{"formula": "CaB₂S₃O₁₃", "sg": "P2₁/m", "case": "n-type conduction", "xc": "r2SCAN + spin-orbit coupling", "maximum PF/τ at 900 K [×10¹⁰ W/(m K² s)]": 11}
{"formula": "La₅Au₂Ge₂", "sg": "Cmce", "xc": "DFT (r2SCAN)", "electric field gradient (EFG) Vzz at gold nuclei [×10²¹ V/m²]": -4.41, "Au quadrupolar asymmetry parameter ηQ": 0.09, "magnitude of the Au quadrupole coupling constant [MHz]": 58.4, "highest NQR transition frequency for Au [MHz]": 29.2}
{"formula": "MgMnGe", "sg": "P4/nmm", "xc": "r2SCAN + spin-orbit coupling", "Mn orbital magnetic moment (spin quantization axis along c) [Bohr magnetons]": 0.015, "orbital contribution to the Mn magnetic moment with spins oriented along the a axis [Bohr magnetons]": 0.016}
{"formula": "K₂CuVS₄", "sg": "Fddd", "xc": "r2SCAN + spin-orbit coupling", "remark": "The undoped crystal's own electrons and holes change the coefficient by 10 μV/K or more up to 10¹⁸ per cm³ at 900 K, and the second set's often at heavier doping and lower temperature too. Those values hang on the gap, and on giving electrons and holes the same relaxation time. r2SCAN usually makes a gap too narrow. HSE06 gives these bands a gap of 2.29 eV", "thermopower S (undoped, T = 600 K) [μV K⁻¹]": 326}
{"formula": "La₄S₃", "sg": "R-3m", "xc": "r2SCAN+rVV10", "La 5d orbital occupancy per atom": 2.1, "mean energy of the filled lanthanum 5d states measured from the Fermi level [eV]": -2.64, "La 4f orbital occupancy per atom": 0.2, "mean energy of the filled lanthanum 4f states measured from the Fermi level [eV]": -2.35, "S 3p orbital occupancy per atom": 4.4, "mean energy of the filled sulfur 3p states measured from the Fermi level [eV]": -4.65}
{"formula": "BaCaSn", "sg": "Pnma", "case": "n-type conduction", "xc": "HSE06 + spin-orbit coupling", "maximum PF/τ at 300 K [×10¹⁰ W/(m K² s)]": 7.5, "maximum PF/τ at 600 K [×10¹⁰ W/(m K² s)]": 16}
{"formula": "Rh (111)/Si₃N₄ (10−10) (α-silicon nitride structure)", "xc": "r2SCAN+rVV10 with HSE06 band edges", "ΦBn [eV]": 4.39}
{"formula": "Ca₂Si₅N₈", "sg": "Cc", "case": "n-type conduction", "xc": "r2SCAN + spin-orbit coupling", "Seebeck coefficient S at T = 300 K and doping concentration 1e+21 cm⁻³ [μV K⁻¹]": -17}